Simulation summary

NbAlCa₂O₆ [I4/m] / HSE06 / electron effective mass: 1.24 m_e
In₃SbTe₂ [I4/mmm] / LDA / density of states N(E) averaged over approximately E_F ± 0.2 eV: 0.356 states/eV per atom